Simulation summary

[r2SCAN meta-GGA] NaFe2BiO6 [R3], spins ferromagnetic: net magnetization = 0.80 μB per atom